formula; space group; system; method; remark; result
Sn2TiO4; P42/mbc; Ir substituting for Sn, 1 in 8; r2SCAN; -; substitution energy 4.44 eV
SrYGa4; I-4m2, #119; -; MACE-MPA-0 (machine-learned potential); -; formation energy -0.55 eV/atom
(010) TaNbW6 surface; Imm2, #44; 9.0 Å thick; SevenNet-l3i5 (machine-learned potential); -; surface energy 2.98 J/m2
CoCrP2; P2_1/m, #11; -; LDA; doubtful: it includes the strain energy of another functional's geometry; formation energy -0.70 eV/atom
KCaCl3 (potassium calcium chloride); Cmcm, #63; neutral vacancy on the Cl sublattice (site 1 of 2), supercell size: 30 atoms; r²SCAN+D4; -; "net spin moment of the cell 1 μB; largest spin moment on one atom 0.060 μB"
CoAuIn3; P3m1; -; PET-OMat-S (machine-learned potential); -; "elastic constant C44 33.71 GPa; Poisson's ratio (Hill average) 0.338; longitudinal speed of sound in a polycrystal 3.539 km/s; transverse speed of sound in a polycrystal 1.753 km/s; elastic Debye temperature 214.9 K"
Cd3Se2Te; P31m; -; r²SCAN0; -; "computed widest gap near the Fermi level 2.308 eV; computed gap between filled and empty levels 2.308 eV"
(100) BaMgAuGa2 surface; Imm2, #44; 11.1 Å thick; PBEsol; -; density of states within about 0.2 eV of the Fermi level 0.689 states/eV per atom